First-principles data

According to DD-PBE0 on HSE06 geometries, a C-on-O substitution in alpha-aluminum oxide in No. 167 (charge -1, spin 1/2, about C2 symmetry, nucleus: O with 4 Al at 1.85 to 1.96 Å, 2.73 Å from the atom with the most spin, mean of 2 alike) has an isotropic ¹⁷O hyperfine coupling a of -31.3 MHz, an axial ¹⁷O hyperfine coupling b (A∥ = a + 2b) of -5.50 MHz, a quadrupole coupling eQVzz/h of ¹⁷O of 2.32 MHz and a net spin on the atom (in its Voronoi cell) of 0.039 electrons.

At the r²SCAN on HSE06 geometries level, a Sc-on-Hf substitution in monoclinic hafnia (charge 0, spin 1/2, about C1 symmetry, nucleus: O with 3 Hf at 2.03 to 2.16 Å, 2.77 Å from the atom with the most spin) (remark: a lower, rearranged state exists; in a test radical the isotropic part was over 25% off the all-electron value) shows an isotropic ¹⁷O hyperfine coupling a of -11.4 MHz and an axial ¹⁷O hyperfine coupling b (A∥ = a + 2b) of -11.5 MHz.

At the PBEsol on HSE06 geometries level, Al on Si's site next to F on O's site in alpha-quartz SiO2 in P3221 (charge +1, spin 1/2, about C1 symmetry, nucleus: O with 1 Si at 1.65 Å and 1 Al at 1.72 Å, with the most spin) (remark: HSE06, which gave the structure, may spread the hole too far) shows an isotropic ¹⁷O hyperfine coupling a of -10.3 MHz, an axial ¹⁷O hyperfine coupling b (A∥ = a + 2b) of -45.4 MHz and a net spin on the atom (in its Voronoi cell) of 0.297 electrons.